Calculated properties

formula	case	method	remark	result
gas-phase dissociation PdCl2(tmeda) → PdCl(tmeda) + Cl	tmeda: tetramethylethylenediamine	PBE0-D3(BJ)//ωB97X-D3(BJ)	not checked against measurements	dissociation energy at 0 K 3.34 eV
the aqueous cleavage of the Si-O bond of Si(CH2CH2CF3)(CH3)2-OSiH3 (a cluster model of a silylated oxide or low-k film) by HF with H3O⁺	3 further explicit waters, etchant at 1 mol/L, its parts already together, direct path with no adduct	LC-ωPBE-D3(BJ)/SMD//B3LYP-D4	this method missed its lab check	activation free energy at 25 °C (largest rise from the reactants or any earlier minimum) 86.2 kJ/mol; log10 of the Eyring rate constant per bond (s⁻¹) at 25 °C and 1 M preassociated etchant -2.3